First-principles data

As measured, unstrained TiO2 (rutile, P42/mnm) has a band gap of 3.05 eV (crystalline). rutile (titanium dioxide) (+1.5% equibiaxial strain in (001), other strain components zero) was studied in GW (G0W0 from PBE), where its calculated bandgap energy equals 3.2 eV.